Simulation summary

NiCuSn2 [P2_1/m] by DFT-HSE06 => calculated energy gap 0.00 eV
Al7As3Bi4 [R3m], on the lattice of Al7As3Sb4 by DFT-HSE06 => calculated energy gap 0.41 eV
Mg2La2Sb2P [I4/mmm] by DFT-HSE06 => calculated energy gap 0.00 eV
YAg [Cmcm] by HSE12s => calculated energy gap 0.00 eV; vs measured: YAg (B2 (CsCl type), Pm-3m): band gap 0 eV (a metal, no gap)
PbMnWO6 [P312], spins 90° spiral by DFT-HSE06 => calculated energy gap 2.05 eV
Zn4SbP3Br4 [Cm], on the lattice of Zn4SbP3I4 by PBEsol0 => calculated energy gap 1.30 eV
Cu4CdHgSn2Te8 [Amm2], at 2 GPa by SCAN0 => calculated energy gap 1.14 eV
Ti3Ru2Fe [P4/mmm], at 12 GPa by DFT-r2SCAN => calculated energy gap 0.00 eV